Calculated properties

transition-state theory on rev-vdW-DF2//r²SCAN+rVV10 run on β-Si3N4(0001) with 6.0 OH and 6.0 NH per nm², reaction N-H* + Hf(NMe2)4 → N-Hf(NMe2)3* + HNMe2 (Hf(NMe2)4 = tetrakis(dimethylamido)hafnium) at a full inhibitor layer of (dimethylamino)trimethylsilane (bound by SiMe3(NMe2) + H* → SiC3H9* + C2H7N; 2.0 per nm²), 1.50 nm² cell, gas at 10 Pa (remark: not checked against measurements; from a constrained structure, not a true saddle; the slab has a lower form; with estimated vibrations) finished: log10 of the first-order rate constant for reaction of the adsorbed species, in s⁻¹, at 250 °C = -45.9
transition-state theory on HSE06-D3(BJ)//r²SCAN+rVV10 run on amorphous Al2O3 with 7.2 OH per nm², reaction GeH4 → GeH3* + H* (with the H going to the surface's O), 1.11 nm² cell, gas at 10 Pa (remark: r2SCAN+rVV10 missed its lab check on sticking probabilities; includes a surface proton's move; one patch of a glass that a learned potential made; the slab has a lower form; with estimated vibrations) finished: log10 of the first-order rate constant for reaction of the adsorbed species, in s⁻¹, at 250 °C = -1.7
transition-state theory on rev-vdW-DF2//r²SCAN+rVV10 run on methylated amorphous SiO₂ with 2.8 × 10¹⁴ Si-CH₃/cm² and 1.4 × 10¹⁴ OH/cm² (SiOCH model), reaction O-H* + MoOF4 → O-MoF4(OH)*, 1.45 nm² supercell, gas pressure 10 Pa (remark: this method missed its lab check on sticking probabilities; a higher saddle may lie on the way; an unconfirmed saddle; one patch of a glass that a learned potential made; the slab may have a lower form; with estimated vibrations) finished: log10 of the first-order rate constant for reaction of the adsorbed species, in s⁻¹, at 250 °C = 0.4
transition-state theory on rev-vdW-DF2//r²SCAN+rVV10 run on Ru (0001), bare, reaction Hf(NMe2)4 → Hf(NMe2)3* + NMe2* (Hf(NMe2)4 = tetrakis(dimethylamido)hafnium) at a full inhibitor layer of 2,2,6,6-tetramethyl-3,5-heptanedione (enol) (bound by Hthd → C11H19O2* + ½ H2; 1.9 per nm²), 1.57 nm² supercell, gas pressure 10 Pa (remark: not checked against measurements; from a constrained structure, not a true saddle; with estimated vibrations) finished: log10 of the first-order rate constant for reaction of the adsorbed species, in s⁻¹, at 250 °C = -39.7
transition-state theory on rev-vdW-DF2//r²SCAN+rVV10 run on W (110), bare, reaction Hf(MeCp)2Me(OMe) → Hf(MeCp)2(OMe)* + Me* (Hf(MeCp)2Me(OMe) = methoxo(methyl)bis(methylcyclopentadienyl)hafnium) at a full inhibitor layer of ethanol (bound by EtOH → C2H5O* + ½ H2; 6.7 per nm²), less one molecule per cell,, 1.48 nm² supercell, gas pressure 10 Pa (remark: not checked against measurements; an unconfirmed saddle; the reference layer relaxed to a lower form; with estimated vibrations) finished: log10 of the first-order rate constant for reaction of the adsorbed species, in s⁻¹, at 250 °C = -10.1
transition-state theory on ωB97M-V//r²SCAN+rVV10 run on a-HfO₂ with an OH site density of 6.7 sites/nm², reaction O-[C3H9Si]* + Hf(NMe2)4 → O-Hf(NMe2)3* + [C3H9Si]NMe2 (Hf(NMe2)4 = tetrakis(dimethylamido)hafnium) at a full inhibitor layer of methoxytrimethylsilane (bound by SiMe3(OMe) + H* → SiC3H9* + CH4O; 2.5 per nm²), 1.19 nm² supercell, gas pressure 10 Pa (remark: not checked against measurements; an unconfirmed saddle; one patch of a glass that a learned potential made; other bonds change too; with estimated vibrations) finished: log10 of the first-order rate constant for reaction of the adsorbed species, in s⁻¹, at 250 °C = -9.8
transition-state theory on ωB97M-V//r²SCAN+rVV10 run on m-ZrO₂(1̄11) hydroxylated with 4.5 bridging OH nm⁻², reaction hexyne → C6H10* (in which its C bonds to the surface's O; hexyne = 3-hexyne), 1.33 nm² supercell, gas pressure 10 Pa (remark: r2SCAN+rVV10 missed its lab check on sticking probabilities; with estimated vibrations) finished: log10 of the first-order rate constant for reaction of the adsorbed species, in s⁻¹, at 250 °C = -2.7
transition-state theory on optB88-vdW//r²SCAN+rVV10 run on TiN(100) (clean surface), reaction [C4H9S]* + Mo(MeCp)(CO)2(NO) → [C4H9S]Mo(MeCp)(CO)(NO)* + CO (Mo(MeCp)(CO)2(NO) = dicarbonyl(methylcyclopentadienyl)(nitrosyl)molybdenum) at a full inhibitor layer of butanethiol (bound by BuSH → C4H9S* + ½ H2; 5.6 per nm²), less one molecule per cell,, 1.78 nm² supercell, gas pressure 10 Pa (remark: not checked against measurements; an unconfirmed saddle; other bonds change too; the reference layer relaxed to a lower form; with estimated vibrations) finished: log10 of the first-order rate constant for reaction of the adsorbed species, in s⁻¹, at 250 °C = -11.4